| formula | space group | case | theory | remark | E_f [eV per atom] |
|---|---|---|---|---|---|
| Ag2HgGeO2Te2 | C2 | - | MACE-MPA-0 (machine-learned potential) | - | -0.49 |
| hexagonal Zr₆CuAs₂ | No. 189 | - | PET-OMAD-S (machine-learned potential) | - | -0.72 |
| hexagonal PbSi₄O₉ | No. 188 | - | BEEF-vdW | doubtful: it includes the strain energy of another functional's geometry | -2.56 |
| Zn6S5Te | C2 | - | vdW-DF3-opt2 | doubtful: it includes the strain energy of another functional's geometry | -0.79 |
| tetragonal CaPdAgSi₂ | No. 119 | - | rMS-RPBEl | doubtful: it includes the strain energy of another functional's geometry | -0.49 |
| InGaSe3 | Cc | - | SOGGA | doubtful: it includes the strain energy of another functional's geometry | -0.48 |
| rhombohedral MgMn₂F₆ | No. 148 | - | r²SCAN+rVV10 | - | -3.13 |
| hexagonal TaW₂MoP₄ | No. 187 | - | DFT (r2SCAN) | - | -0.64 |
| TaMo2Si4 | Amm2 | - | DFT (PBEsol) | - | -0.50 |
| orthorhombic MgHg₂S₃ | No. 36 | - | DFT (r2SCAN) | - | -0.68 |
| monoclinic Al₃B₅N₅P₃ | No. 8 | freestanding sheet, 1L | PET-MAD-S 1.6+D3(BJ) (machine-learned potential) | - | -0.64 |
| monoclinic In₄AgAu₇Bi₂Sb₂ | No. 8 | - | DFT (PBEsol) | - | -0.11 |
| AuN2Se | P-1 | - | PET-OMat-S+D3(BJ) (machine-learned potential) | doubtful: it relaxed to a cell whose proportions differ from the given one's by over 8% | -0.04 |
| Pd5Se | C2/m | - | SevenNet-0 (machine-learned potential) | - | -0.09 |
| tetragonal HfTi₂V₂N₅ | No. 139 | - | MACE-MPA-0 (machine-learned potential) | - | -1.49 |
| BaAg2SiS2Te2 | C2 | - | DFT (PBEsol) | - | -0.69 |
| Hf2NbVN4 | Cm | - | optPBE-vdW | doubtful: it includes the strain energy of another functional's geometry | -1.52 |
| cubic Rb₃CoH₆ | No. 225 | - | hybrid DFT (HSE06) | - | -0.24 |
| monoclinic Na₃Li₂SbO₅ | No. 8 | - | hybrid DFT (HSE06) | - | -1.70 |
| monoclinic Mo₃WSe₄S₄ | No. 8 | - | r²SCAN+D3(BJ)-ATM | doubtful: it includes the strain energy of another functional's geometry | -0.88 |
| orthorhombic RuNi₅Cu₂ | No. 71 | - | SevenNet-l3i5 (machine-learned potential) | - | 0.08 |
| trigonal Mn₂ZnO₆ | No. 162 | - | vdW-DF-cx | doubtful: it includes the strain energy of another functional's geometry | -1.57 |
| NbV3Ir4 | I4/mmm | - | BEEF-vdW | doubtful: it includes the strain energy of another functional's geometry | -0.47 |
| rhombohedral RhNiSi₄ | No. 166 | - | r²SCAN+rVV10 | - | -0.44 |
| rhombohedral RbNaTlBi | No. 160 | - | DFT (r2SCAN) | - | -0.39 |
| tetragonal RuRh₄Al₅ | No. 123 | - | DFT-LDA | doubtful: it includes the strain energy of another functional's geometry | -1.03 |
| orthorhombic HfSn₂SiO₈ | No. 71 | - | LAK | - | -2.58 |
| orthorhombic La₂Cu₈AlIn | No. 71 | - | BEEF-vdW | doubtful: it includes the strain energy of another functional's geometry | -0.23 |
| monoclinic Hf₂TiS₂Se₄ | No. 12 | - | rVV10 | - | -1.34 |
| monoclinic Ba₅Se₂S₂Te | No. 8 | - | LAK | doubtful: it includes the strain energy of another functional's geometry | -2.27 |
| tetragonal Zr₃TiNb₂Sb₂ | No. 107 | - | DFT (r2SCAN) | - | -0.42 |
| orthorhombic Pt₃In₂Sb | No. 63 | - | hybrid DFT (HSE06) | doubtful: it includes the strain energy of another functional's geometry | -0.68 |